Simulation summary

Task: estimate the r2SCAN result for an O atom (bonded to 1 In and 3 Ga; 2.74 Å from the defect) at an O vacancy holding two H (charge +2; as one H on metal and a hydroxyl; the missing O was bonded to 3 In and 1 Zn; nearest metals In at 2.1 Å, In at 2.1 Å, In at 2.6 Å, Zn at 2.7 Å and Ga at 3.2 Å) in a-InGaZnO4 (cooling rate 3 K/ps) (remark: not checked against measurements; a learned potential made the glass; without the cell's charged background, about 0.2 eV higher per unit of positive charge; with the core hole its sign may differ).
Answer: initial-state ΔBE(O 1s) vs. the O mean in the defect-free film 0.53 eV and initial-state O 1s core-level binding energy shift relative to the same atom in the defect-free structure 0.24 eV